When the aqueous cleavage of the Sn-O bond of Sn(CH3)2(OH)-OSn(OH)2CH3 (a cluster model of a tin-oxo resist) by HF (3 further explicit waters, etchant at 1 mol/L, a path on which the metal first binds the new group) is calculated with ωB97M-V/SMD//B3LYP-D4 (remark: this method missed its lab check; the change with temperature is unreliable; the metal has fewer neighbors than in many solids, so may react far more easily than its film; the metal may hold too few waters; ωB97M-V's barriers on metals are below measured ones; forms with a further bridge, which can be much lower, were left out), the activation free energy at 80 °C (largest rise from the reactants or any earlier minimum) is 29.8 kJ mol⁻¹ and the log10(k_Eyring/s⁻¹) per bond at 80 °C with 1 mol/L etchant is 8.5.
When molybdenum replacing gallium (Mo(Ga)) in wurtzite GaN (charge +1, spin 1, about C3v symmetry, nucleus: Mo with 4 N at 1.97 to 2.02 Å, part of the defect and with the most spin) is calculated with DD-PBE0 on HSE06 geometries (remark: transition-metal guests' couplings missed their lab check; the orbital term is left out, and may be large), the ⁹⁵Mo Fermi-contact hyperfine constant is 67.2 MHz and the molybdenum-95 axial hyperfine coupling b (A∥ = a + 2b) is -4.29 MHz.
We ran r2SCAN+rVV10 on initially clean NbN(100) with 2.6 nm⁻² of N replaced, each by 3 Cl (simulation cell with a 0.78 nm² cross-section parallel to the surface) (remark: from a provisional projection) and found that its Cl-Nb ICOHP (avg.), added Cl attached to 1 Nb is -5.16 eV and its mean ICOBI per Cl–Nb bond, added Cl with 1 Nb neighbours is 0.91.
When undoped tetragonal Hf0.5Zr0.5O2 (P42/nmc) with charge-uncompensated vacancies on 3.12% of O sites (epitaxially strained to the (001) plane of the polar phase at -2% biaxial strain, in its own lowest-energy orientation, single Hf16Zr16O62 SQS) is calculated with GGA-PBEsol (remark: the same calculation in r2SCAN+rVV10 missed its lab check), the total energy difference with respect to the Pca2_1 ferroelectric film is 32.1 meV per formula unit.